DFT (PBEsol) run on Ag2S [P212121] (remark: without LO-TO splitting) finished: ω_max(Γ) = 252 cm-1
PET-OMat-S (machine-learned potential) run on OTi6 [P-31m, trigonal] (remark: without LO-TO splitting) finished: ω_max(Γ) = 488 cm-1
r2SCAN meta-GGA run on platinum ditelluride [Pnnm, orthorhombic] (remark: without LO-TO splitting) finished: ω_max(Γ) = 156 cm-1
r2SCAN meta-GGA run on Ga2SeTe2 [Cc], -1.5% biaxial strain in the (010) plane (remark: without LO-TO splitting) finished: ω_max(Γ) = 272 cm-1
SevenNet-l3i5 (machine-learned potential) run on Ag4BaMg2Sr5 [I4/mmm, tetragonal] (remark: without LO-TO splitting) finished: ω_max(Γ) = 139 cm-1
r2SCAN meta-GGA run on GeSiW [P3212, trigonal] (remark: without LO-TO splitting) finished: ω_max(Γ) = 361 cm-1
HSE06 hybrid DFT run on TiSe [P63/mmc] (remark: without LO-TO splitting) finished: ω_max(Γ) = 279 cm-1
r2SCAN meta-GGA run on C15b Laves phase Cu4MgSn, (001) biaxial strain, ε_∥ = +2%, ε_⊥ = 0 (remark: without LO-TO splitting) finished: ω_max(Γ) = 285 cm-1